Calculated properties

Calculations on FeNiB (Ima2) with SevenNet-0 (machine-learned potential) yield a formation energy from the elements of -0.3 eV atom⁻¹. With r2SCAN, we obtain for a neutral Ge interstitial (Ge_i) in Hf2Ge (I4/mcm) (24-atom simulation cell) a density of states N(E) averaged over approximately E_F ± 0.4 eV of 0.421 states/eV per atom. Calculations on a sheet of HfSn2S4Se2 with HSE06 (remark: doubtful) yield an ionization potential of 6.9 eV. Calculations on a neutral In interstitial in InGa3Se4 (P3m1) (under -1% of biaxial strain in the (0001) plane, 32-atom cell, from the pure elements) with PBE+D3(BJ) yield an E_f of 2.0 eV. With LDA, we obtain for a neutral N vacancy (VN) (site 1 of 4) in GeSi2N4 (P2_1/m) (28-atom simulation cell) a calculated largest spacing between adjacent energy levels near the Fermi level of 1.268 eV and a calculated electronic gap between occupied and empty levels of 0.000 eV. With r2SCAN+D3(BJ)-ATM+SOC, we obtain for a Cl atom occupying a C lattice site (ClC) (site 2 of 3) in Zr2W2C3 (R3m) (1 out of 12) a density of states N(E) averaged over approximately E_F ± 0.4 eV of 0.354 states/eV per atom. Calculations on the (11-20) surface plane of B3PAsSb (P3m1) (slab thickness = 6.8 Å) with LDA yield a surface energy σ of 1.5 J m-2. With LDA, we obtain for the (0001) surface plane of β-molybdenum disilicide (P6_222) (slab thickness = 13.1 Å) a WF of 4.5 eV. As measured, MoSi2 (I4/mmm) has a work function of 4.5 eV (approximate mid-value of reported values).